First-principles data

## aluminum nitride, O_N-Si_Al, charge +1, spin 1/2, about Cs symmetry, nucleus: Al with 1 O at 1.82 Å and 3 N at 1.86 to 1.89 Å, 3.35 Å from the atom with the most spin, mean of 2 alike
HSE results
remark: this charge is never the stable one; the isotropic part lacks core polarization
smallest-magnitude principal value of the ²⁷Al hyperfine tensor: -2.59 MHz
intermediate-magnitude principal component of A(²⁷Al): -4.96 MHz
largest-magnitude principal component of A(²⁷Al): -5.48 MHz

## α-Al2O3 (R-3c), Si on Al's site next to Si on Al's site, charge -1, spin 1/2, about C3 symmetry, nucleus: Al with 6 O at 1.84 to 2.03 Å, 3.16 Å from the atom with the most spin, mean of 3 alike
HSE results
remark: this charge is never the stable one; the isotropic part lacks core polarization
smallest-magnitude principal value of the ²⁷Al hyperfine tensor: 6.36 MHz
intermediate-magnitude principal component of A(²⁷Al): 6.62 MHz
largest-magnitude principal component of A(²⁷Al): 8.71 MHz

## HZO (Pc), Al_Hf-W_Hf, polar orthorhombic phase, Hf and Zr in alternate (001) planes, charge -1, spin 1, about C1 symmetry, nucleus: Al with 6 O at 1.89 to 2.13 Å, part of the defect, 3.72 Å from the atom with the most spin
HSE results
remark: the isotropic part lacks core polarization
smallest-magnitude principal value of the ²⁷Al hyperfine tensor: 3.44 MHz
intermediate-magnitude principal component of A(²⁷Al): 3.48 MHz
largest-magnitude principal component of A(²⁷Al): 5.13 MHz